Calculated properties

r²SCAN predicts that Ir_Be in wurtzite BeO has an Ir–Be nearest-neighbour bond length for charge -5 of 2.17 Å and a displacement of Ir from the lattice site in charge state -5 of 0.05 Å.